Simulation summary

compound & space group & system & method & remark & result \\
\hline
diamond cubic silicon & Fd$\bar{3}$m & substitutional indium impurity next to a carbon interstitial (In$_{Si}$–C$_{i}$), total spin moment of 1 μB in the 0 charge state and 0 μB in the -1 charge state & HISS & such barriers missed their lab check, and real ones can be far lower & classical electron capture barrier at charge 0 from the configuration coordinate diagram 0.35 eV; Marcus barrier for conduction-band electron capture by the 0 charge state 0.34 eV; E$_b$ (Marcus), hole capture, q = -1 1.08 eV \\
CuAu-I ordered In$_{0.5}$Ga$_{0.5}$As & P$\bar{4}$m2 & arsenic-site sulfur next to a hydrogen interstitial (S$_{As}$–H$_{i}$), In and Ga in alternate (001) planes (the real alloy is mostly random), charge 0, Cs symmetry, local vibrational mode: the 5th highest of 5 & r2SCAN & may lie within the host's longitudinal optical band & harmonic vibrational frequency 283 cm-1; harmonic frequency with ³⁴S substituted for the defect's ³²S 276 cm-1 \\
uncovered (100) face of Si$_{0.5}$Ge$_{0.5}$, reconstructed into asymmetric dimers with primitive (2×2) periodicity & - & O atom (bonded to O, and to Si of the surface) of intact adsorbed O2, θ = 0.82 nm⁻² & PBEsol ΔSCF on r2SCAN+rVV10 geometries & one random arrangement of the alloy; at best metastable, as a reacted form is lower; less sure, as electrons probably drifted into a level that the hole pulls down & O 1s core-level binding energy (CLBE, from the surface's pre-adsorption vacuum level, aligned to one measured peak) 536.52 eV \\
cubic SrTiO$_3$ (Pm-3m) with Nb at 12.5% of the Ti positions and a dopant density of 2.1 × 10²¹ /cm³ & - & neutral dopants in a periodic supercell, undoped r2SCAN lattice parameters, without SOC & TASK on r2SCAN geometries & not checked against measurements; forms that distort the whole host were lower & Fermi energy measured from the bottom of the conduction band in the dopant-free host with as many added electrons and a uniform neutralizing background 0.210 eV \\
reaction Ru(dmbd)(CO)3* → Ru(dmbd)(CO)2* + CO* on Ru(0001) precovered with 7.5 NH per nm² & - & 1.59 nm² cell, dmbd: 2,3-dimethylbutadiene & optB88-vdW//rev-vdW-DF2 & the same calculation in rev-vdW-DF2 missed its lab check on clean surfaces' barriers; a ligand is bound by another atom than usual; the layer has a lower arrangement that the search missed & activation energy from the adsorbed reactant 0.15 eV \\
alpha-alumina & R$\bar{3}$c & aluminum-site zirconium next to a hydrogen interstitial (Zr$_{Al}$–H$_{i}$), charge -2, spin 1, about C3 symmetry, nucleus: Al with 6 O at 1.81 to 1.99 Å, 3.64 Å from the atom with the most spin, mean of 3 alike & DD-PBE0 on HSE06 geometries & the isotropic part lacks core polarization & ²⁷Al Fermi contact coupling A$_{iso}$ 9.67 MHz; b(²⁷Al) = (A$_∥$ − A$_{iso}$)/2 0.56 MHz \\
($\bar{1}$11)-oriented monoclinic HfO$_2$ with a hydroxylated surface holding 2.3 terminal OH, 2.3 bridged OH and 2.3 H$_2$O per square nanometre & - & surface O atom (bonded to 3 Hf, and to Zn of the adsorbate; 1.9 Å below the adsorbate-free surface's top heavy atom) beside the adsorbed product of the step O-H* + ZnEt2 → O-ZnEt* + C2H6, θ = 0.76 nm⁻² & r2SCAN on r2SCAN+rVV10 geometries & the product may have lower forms & ground-state partial charge on O from Bader analysis -1.33 e; Bader charge on O in the core-hole state, including the charge of the hole -0.82 e \\
Mo((CH3)3CN)2(N(CH3)2)2 adsorbed on Mo(110) precovered with 2.3 (CH3)3CN per nm² & - & slab cell with a surface area of 1.75 nm² & optB88-vdW//rev-vdW-DF2 & the same calculation in rev-vdW-DF2 missed its lab check on clean surfaces & energy of adsorption (negative = exothermic) -1.96 eV \\
ordered Hf$_{0.5}$Zr$_{0.5}$O$_2$ & Pc & oxygen-site carbon (CO), at an O site coordinated by 2 Hf and 2 Zr (mean distance 2.19 Å), magnetic moment 0 μB in charge state +4 and 1 μB in charge state +3, metastable configuration in charge state +4 & r2SCAN & it has rearranged away from the named sites; from an extrapolated curve; such barriers missed their lab check, and real ones can be far lower & classical electron capture barrier at charge +4 from the configuration coordinate diagram 0.59 eV \\
ZnTe (zinc telluride) & F$\bar{4}$3m & zinc-site germanium (GeZn), most favourable atomic arrangement for each defect charge & DD-r2SCAN & not checked against measurements & relaxation volume in charge state 0 17.4 Å3; dE_f/dε for biaxial strain in the (001) plane, tension positive, q = 0 -51 meV/%; strain derivative of the defect formation energy under uniaxial tension along [110], charge state 0 -25 meV/% \\
HfSi2 & Cmcm & interstitial N next to a vacancy of Si, vacancy on the 4c Si site whose nearest neighbor is Si at 2.39 Å & RPBE + defect scattering theory & not checked against measurements & Δρ$_0$,avg/c in the dilute limit 56.1 μΩ cm per at.% \\
amorphous SiO2 on amorphous InGaZnO4 & - & Zn atom (bonded to 4 O at 1.88 to 2.05 Å; 2.5 Å from the defect's centre; 0.6 Å into the amorphous InGaZnO4 from the interface) at interstitial H (charge +1; 0.6 Å into the amorphous SiO2 from the interface) in a stack & HSE06 ΔSCF & atoms' shifts narrowly missed their lab check; one small model of the interface & XPS binding-energy shift of Zn 2p from the same atom's defect-free value 1.15 eV \\
hexagonal lanthanum oxide & P$\bar{3}$m1 & lanthanum-site vanadium, total spin moment of 2 μB in the 0 charge state and 3 μB in the -1 charge state & HSE06 & - & (-1/0) level relative to the valence band maximum 4.27 eV; (-1/0) level's depth below the conduction band minimum 0.97 eV \\
cubic scandium oxide & Ia$\bar{3}$ & scandium-site molybdenum (MoSc), lattice site of multiplicity 8 and Wyckoff letter a, bonded to 6 O, bond lengths averaging 2.12 Å & r2SCAN & - & Bader charge on Mo for defect charge state q = -2 1.22 e \\
bilayer of BiTeCl (Te-Bi-Cl from the bottom) in AbC BaC stacking & - & atomic planes listed from the bottom, A/B/C for anions and a/b/c for cations & LDA & not checked against measurements & stacking energy ΔE$_{stack}$ relative to the AbC AcB registry -13.59 meV per unit cell; vdW gap d$_{vdW}$ (atomic plane to atomic plane) 2.778 angstrom; potential step (top vacuum minus bottom vacuum) -1641.5 mV; ω$_{shear}$ (rigid layers) 16.2 cm-1; interlayer breathing frequency ω$_{LB}$ in the rigid-layer model 25.0 cm-1 \\
gas-phase dissociation CoCp(NH3) → Co(NH3) + Cp & - & - & CCSD(T)//ωB97X-D3(BJ) & not checked against measurements; some of this molecule's thresholds have a large triples correction; a ground state's spin is unsure & BDE at 0 K 3.95 eV \\